PBEsol ΔSCF on r²SCAN+rVV10 geometries predicts that a C atom (in C6H18N3Ti; bonded to 3 H and N; C-N 1.44 Å) of the adsorbed product of the step Ti(NMe2)4 → Ti(NMe2)3* + NMe2* on clean Ru(0001) (surface coverage 0.99 nm⁻²) (remark: its lab check passed, but had no case like this; the product may have lower forms; the hole is probably overscreened in this small cell) has an E_B(C 1s) (E_F = 0, calibrated to one experimental line) of 285.45 eV.
LDA gives Sc- and F-doped o-ZrO2 (Pca2₁), Sc on 12.5% of cation sites and F on 6.25% of anion sites (unstressed, one Zr28Sc4O60F4 special quasi-random structure, single-domain, long axis labelled 1, positive 3 along the polarization relative to the fluorite parent phase) (remark: not checked against measurements) an elastic modulus C11 of 388 GPa, an elastic modulus C22 of 377 GPa, an elastic modulus C33 of 371 GPa, an elastic modulus C23 of 131 GPa, an elastic modulus C13 of 122 GPa and an elastic modulus C12 of 157 GPa.
PBEsol predicts that polar orthorhombic (Pca21) HfO2 ((001) film at +1% biaxial strain, single domain, axis 1 the long one and 3 along the polarization as counted from fluorite) (remark: not checked against measurements) has an elastic modulus C11 of 346 GPa, an elastic modulus C22 of 390 GPa, an elastic modulus C33 of 373 GPa, an elastic modulus C23 of 122 GPa, an elastic modulus C13 of 102 GPa and an elastic modulus C12 of 125 GPa.
ωB97M-V//ωB97X-D3(BJ) gives gaseous MoOCl(OiPr)⁺ (cation of: chloro(isopropoxo)oxomolybdenum) a ground-state 2S + 1 value of 2.
ωB97M-V//ωB97X-D3(BJ) predicts that the gas-phase dissociative ionization e⁻ + IMe → C5H7N2⁺ (SMILES [CH2]n1[c-][n+](C)cc1) + H + 2 e⁻ (parent molecule: 1,3-dimethylimidazol-2-ylidene) has a thermodynamic energy threshold E_thr at 0 K of 10.76 eV.
r²SCAN + T-matrix and Boltzmann transport gives Ba replacing Si in 3C-SiC (#216) (q = +2, S = 4/2, without phonon–carrier scattering, n_def = 1×10²⁰ cm⁻³) (remark: this method missed its lab check on dopants that give free carriers; the defect's scattering is probably a little low; leaves out scattering by the defect's spin or reorientation; may not be converged in the phonon mesh) a lattice thermal conductivity at room temperature with a boundary scattering length of 20 nm of 29.2 W/(m·K), a lattice thermal conductivity at room temperature with a boundary scattering length of 100 nm of 63.0 W/(m·K) and a lattice thermal conductivity at room temperature with a boundary scattering length of 1000 nm of 98.1 W/(m·K).
r²SCAN on r²SCAN+rVV10 geometries gives a C atom (in C10H25HfN2O; bonded to 2 H, N and C; one of 2 alike) of the adsorbed product of the step O-Hf(NEtMe)3* + tBuOH → O-Hf(NEtMe)2(OtBu)* + HNEtMe (earlier: Hf(NEtMe)4 binds at O-H and loses NEtMe as HNEtMe) on SiO2(101) (α-cristobalite, single SiOH: 4.9 nm⁻²) (surface coverage 0.61 nm⁻²) (remark: the product may have lower forms) a ground-state Bader charge of C of 0.46 e, a final-state Bader charge of C, including the core-hole charge of -0.73 e, an increase in the adsorbate's Bader electron population with the core hole (an overestimate of the charge transfer) of 0.07 and a difference between the highest and lowest initial-state C 1s shifts of like atoms of 0.06 eV.
harmonic transition-state theory on optB88-vdW//rev-vdW-DF2 gives splitting of Al(CH3)2* into co-products Al(CH3)* and CH3* on the (111) face of molybdenum (remark: the same calculation in rev-vdW-DF2 missed its lab check on barriers) a log10 of the forward rate constant in s⁻¹ at 200 °C of 8.4, a log10 of the forward rate constant in s⁻¹ at 300 °C of 9.1, a log10 of the forward rate constant in s⁻¹ at 400 °C of 9.6 and a log10(k_rev/s⁻¹) at 300 °C, per site at unit coverages of 8.5.
ωB97M-V//ωB97X-D3(BJ) gives the gas-phase dissociation GaMe2(hfac)⁻ → GaMe2 + hfac⁻ (hfac: hexafluoroacetylacetonato) (remark: not checked against measurements) a dissociation energy D_0 of 2.82 eV.
RPBE predicts that pseudomorphic Fe/Mo(100) (remark: the same calculation in r2SCAN+rVV10 missed its lab check on wetting) has a wetting energy per atom for monolayer 1 (relative to unstrained bulk metal, negative if wetting is favorable) of -0.16 eV, an energy cost per atom of growing monolayer 2 from strain-free bulk metal of -0.03 eV, an energy cost per atom of growing monolayer 3 from strain-free bulk metal of 0.06 eV, a Δγ for the first monolayer, bulk-metal reference of -0.26 J/m^2, an E_b per atom at 1 ML vs. free atoms (positive = bound) of 4.43 eV and an energy per film atom to move the first monolayer from on top of the substrate to just below its top layer of 0.50 eV.
PBEsol gives perovskite SrTiO3 with 1 Y for Ti and 1 interstitial H in 8 formula units (lowest arrangement found, stress-free, space group P1, pseudocubic axes a ≤ b ≤ c, single domain at 0 K and fixed strain) (remark: the same calculation in r2SCAN+rVV10 missed its lab check; the cell is polar, so this may be a frozen ferroelectric's response; omits the quantum motion that keeps real SrTiO3 non-polar) a lowest principal value of the static dielectric constant κ of 35.6, a second-largest eigenvalue of the total (electronic + ionic) dielectric tensor of 64.8 and a largest eigenvalue of the static dielectric tensor of 81.3.
r²SCAN-D4//ωB97X-D3(BJ) predicts that the splitting of a free GeHBr molecule into neutral GeBr and H fragments (remark: not checked against measurements) has a BDE at 0 K of 2.69 eV.
rev-vdW-DF2 gives the reaction Rh(CH3NC(CH2)NCH3)(CO)2* → Rh(CO)2* + CH3NC(CH2)NCH3* on Si-terminated MnP-type RhSi(011) (axes b < a < c) a d_TS(Rh-N), breaking bond of 2.92 Å, an absolute value of the transition-state imaginary frequency, frozen slab of 57 cm⁻¹, a q_ads(TS), net Bader charge of -1.73 e and a ΔE_ZPE‡ for the forward reaction of -0.03 eV.
r²SCAN predicts that an O atom (neighbours Zn at 1.98 Å (which has 4 O), In at 2.11 Å (5 O), In at 2.18 Å (6 O), Zn at 2.29 Å (5 O); 2.94 Å from the defect) at an O vacancy (charge +1; the missing O was bonded to 3 In; nearest metals In at 2.0 Å, In at 2.1 Å, In at 2.3 Å, In at 3.3 Å and Ga at 3.6 Å) in amorphous oxide with a metal composition of In:Ga:Zn = 3:1:1 (remark: not checked against measurements; a learned potential made the glass; it may ionize in a larger cell; this form is never the stable one in HSE06) has a ¹⁷O a_iso of -63.2 MHz, a ¹⁷O hyperfine principal value (smallest in magnitude) of -55.8 MHz, a ¹⁷O HFC tensor principal value of intermediate magnitude of -56.3 MHz and an oxygen-17 principal hyperfine parameter A of largest magnitude of -77.4 MHz.
r²SCAN+rVV10 predicts that the reaction O-[C6H11]* + HfCl4 → O-HfCl3* + [C6H11]Cl at a full inhibitor layer of 3-hexyne (bound by hexyne + H* → C6H11*; 2.8 per nm²), less one molecule per cell, on Cu2O(100) with 5.6 bridging OH per nm² (a model of copper's native oxide) (1.43 nm² cell) (remark: not checked against measurements; a higher saddle may lie on the way; a surface atom is drawn up, over an unknown barrier; an unconfirmed saddle; other bonds change too) has an energy of the transition state with respect to the separated reactants of 2.19 eV and an activation barrier from the adsorbed state of 3.62 eV.
r²SCAN gives Sn replacing Ta in ferroelectric LiTaO3 (#161) a number of unpaired electrons (q = +3) of 0.0, a number of unpaired electrons (q = 0) of 1 and a number of unpaired electrons (q = -1) of 0.0.